DFT results

Compound; Symmetry; System; Functional; Result
TaNbMo; I4mm; -; r²SCAN; "magnitude of e²qQ/h at the Nb site 5.76 MHz; Nb NQR frequency ν_NQR (highest line) 0.960 MHz; V_zz(Mo) 0.32 ×10²¹ V/m²; η_Q(Mo) 0.00; magnitude of e²qQ/h at the Mo site 0.168 MHz; Mo NQR frequency ν_NQR (highest line) 0.050 MHz"
K2PbSnCl6; R3; Sn-119 Moessbauer spectrometry; r2SCAN+rVV10; "chemical isomer shift of tin relative to SnO2 or CaSnO3 4.11 mm/s; quadrupole splitting (QS) at the Sn site 0.39 mm/s; V_zz(Sn) -4.75 ×10²¹ V/m²; η_Q(Sn) 0.00"
CsEuFeO3; Cmcm; -; r2SCAN+U; formation enthalpy -2.15 eV/atom
Cs2U2S5; Cmce; -; r2SCAN+rVV10; spacing between the uppermost valence band and the next one of like spin 0.05 eV